Computed values

r²SCAN predicts that an O atom (bonded to 1 Ga and 3 Zn; 3.73 Å from the defect) at an O vacancy (charge +2; the missing O was bonded to 1 Ga and 3 Zn; nearest metals Zn at 2.1 Å, Ga at 2.3 Å, Zn at 2.5 Å, Zn at 2.6 Å and Zn at 3.1 Å) in amorphous In-Ga-Zn oxide (In:Ga:Zn = 1:3:6) (remark: such values missed their lab check; a learned potential made the glass; includes a lasting rearrangement of the glass) has a NQCC C_Q for ¹⁷O of 4.89 MHz and an asymmetry η_Q of the quadrupole coupling tensor of 0.13.

r²SCAN predicts that an O atom (bonded to 2 Ga and 1 Zn at 1.81 to 1.92 Å) in amorphous InGaZnO4 generated with a cooling rate of 3 K/ps (defect-free, quenched sample 4) (remark: such values missed their lab check; a learned potential made the glass) has a NQCC C_Q for ¹⁷O of 5.79 MHz and an asymmetry η_Q of the quadrupole coupling tensor of 0.17.

LAK on r2SCAN geometries predicts that an O atom (bonded to 2 In and 1 Ga; 2.20 Å from the defect) at interstitial H (charge -1; as a hydroxyl; nearest metals Ga at 2.4 Å, Zn at 2.7 Å, Ga at 2.9 Å, In at 3.1 Å and In at 3.2 Å) in a-In–Ga–Zn–O with cation ratio In:Ga:Zn = 1:3:2 (remark: such values missed their lab check; a learned potential made the glass; metals trap two of the electrons, and in HSE06 such forms are almost never as stable as charge +1; includes a lasting rearrangement of the glass) has a NQCC C_Q for ¹⁷O of 5.22 MHz.

r²SCAN gives an O atom (bonded to 2 In and 2 Zn at 2.02 to 2.17 Å) in amorphous In-Zn oxide (In:Zn = 1:1) (defect-free, quenched sample 1) (remark: such values missed their lab check; a learned potential made the glass) a NQCC C_Q for ¹⁷O of -2.61 MHz and an asymmetry η_Q of the quadrupole coupling tensor of 0.62.

LAK on r2SCAN geometries gives an O atom (bonded to 1 Ga and 3 Zn; 3.93 Å from the defect) at interstitial H (charge -1; as a hydroxyl; nearest metals Ga at 2.4 Å, Ga at 2.5 Å, Zn at 2.5 Å, Ga at 2.7 Å and Ga at 2.9 Å) in amorphous Ga-Zn mixed oxide with a molar Ga-to-Zn ratio of 1:1 (remark: such values missed their lab check; a learned potential made the glass; metals trap two of the electrons, and in HSE06 such forms are almost never as stable as charge +1; includes a lasting rearrangement of the glass; the sign means little, as η is near 1) a NQCC C_Q for ¹⁷O of -3.22 MHz.

LAK on r2SCAN geometries predicts that an O atom (bonded to 1 Ga and 3 Zn; 3.49 Å from the defect) at interstitial H (charge -1; as H on metal; nearest metals Zn at 1.7 Å, In at 2.0 Å, Ga at 2.9 Å, Zn at 2.9 Å and Zn at 3.2 Å) in a-In–Ga–Zn–O with cation ratio In:Ga:Zn = 3:1:2 (remark: such values missed their lab check; a learned potential made the glass; usually not the lowest form at this charge; the sign means little, as η is near 1) has a NQCC C_Q for ¹⁷O of -3.17 MHz.

r²SCAN gives an O atom (bonded to 4 In; 3.47 Å from the defect) at interstitial H (charge +1; as a hydroxyl; nearest metals Zn at 2.2 Å, Zn at 2.5 Å, Zn at 2.5 Å, In at 2.7 Å and Zn at 3.1 Å) in amorphous In-Ga-Zn oxide (In:Ga:Zn = 1:1:2) (remark: such values missed their lab check; a learned potential made the glass) a NQCC C_Q for ¹⁷O of 1.96 MHz and an asymmetry η_Q of the quadrupole coupling tensor of 0.86.

r²SCAN predicts that an O atom (bonded to 3 In and 1 Ga; 2.96 Å from the defect) at an O vacancy (charge +2; the missing O was bonded to 1 In and 2 Ga; nearest metals Ga at 2.0 Å, Ga at 2.1 Å, In at 2.2 Å, Ga at 3.2 Å and In at 3.2 Å) in amorphous In-Ga mixed oxide with a molar In-to-Ga ratio of 3:1 (remark: such values missed their lab check; a learned potential made the glass; the sign means little, as η is near 1) has a NQCC C_Q for ¹⁷O of -2.51 MHz and an asymmetry η_Q of the quadrupole coupling tensor of 0.92.